DFT results

double perovskite Cs2KInF6
functional: DFT-PBE
volume per atom: 21.1 Å³ per atom

trigonal ordered Mg0.25Cd0.25Zn0.5S (P3m1, trigonal), under biaxial strain of +1.5% in the (0001) plane
functional: DFT-r2SCAN
volume per atom: 22.2 Å³ per atom